Calculated properties

When a C atom (bonded to O and 2 C; one of 2 alike) of intact adsorbed 2,2,6,6-tetramethyl-3,5-heptanedione (enol) on monoclinic HfO$_{2}$($\bar{1}$11) hydroxylated to 2.3 bridged and 2.3 terminal OH groups/nm² (0.57 nm⁻² coverage) is calculated with r²SCAN on r²SCAN+rVV10 geometries (remark: at best metastable, as a reacted form is lower; less sure, as electrons probably drifted into a level that the hole pulls down), the Bader charge on C in the core-hole state, including the charge of the hole is -0.47 e and the Bader electrons gained by the adsorbate upon core-hole creation (overestimates the charge transfer) is 0.15.
When Zr$_{\mathrm{Si}}$–Zr$_{\mathrm{Si}}$ in low quartz (silicon(IV) oxide) (N↑ − N↓ equivalent to 0 μB at q = 0 and 1 μB at q = -1, higher-lying local minimum at q = 0) is calculated with HSE06 (remark: the same atoms are lower as another defect; the pair isn't bound at some charges; from an extrapolated curve; such values missed their lab check), the relaxation energy in charge state -1, from the equilibrium geometry of charge state 0 is 1.82 eV and the Huang–Rhys S of the final charge state -1 after a vertical transition at the geometry of charge state 0 is 53.